First-principles data

Formula	Symmetry	System	Functional	Remark	Result
SrLaAgIn	F-43m	(110) surface, 5.5 Å film	DFT-HSE06	doubtful: it includes the strain energy of another functional's geometry	surface energy per unit area 0.58 J/m^2
MgPtAgGa	F-43m	(110) surface, 8.9 Å film	DFT-HSE06	doubtful: it includes the strain energy of another functional's geometry	surface energy per unit area 0.85 J/m^2
double perovskite Ca2NiWO6	-	-	vdW-DF-cx	doubtful: it includes the strain energy of another functional's geometry	ΔE_f -2.55 eV per atom
BiSbAsP	P1	-	MS-PBEl	doubtful: it includes the strain energy of another functional's geometry	ΔE_f 0.09 eV per atom
Heusler TiNi2Sn	-	(110) slab, 8.5 Å film	DFT-r2SCAN	doubtful	D(E) averaged from about 0.2 eV below to about 0.2 eV above E_F 0.808 states/eV per atom
Li3NbO4	I-43m	Au substituting for Nb, 1 in 4	DFT-HSE06	-	substitutional energy 11.69 eV
Ba4Zn2In	R-3m	-	r²SCAN+SOC	-	D(E) averaged from about 0.2 eV below to about 0.2 eV above E_F 0.852 states/eV per atom
FeCo2PtNi4	#99	neutral Ni on the Co site, 32-atom cell	DFT-PBEsol	-	D(E) averaged from about 0.4 eV below to about 0.4 eV above E_F 1.101 states/eV per atom; DOS spin polarization near E_F -48.46 %; total spin moment per cell 34.83 Bohr magnetons; maximum spin magnetic moment on a single atom 2.769 Bohr magnetons